Within DFT (r2SCAN), ScHfN$_2$ (Pmmn, orthorhombic) is found to have an enthalpy of formation of -2.1 eV/atom. Within DFT (r2SCAN), Au$_3$SbS$_3$ (R3c, rhombohedral) is found to have a shear modulus of elasticity of 14 GPa and an elastic modulus (E) of 37 GPa.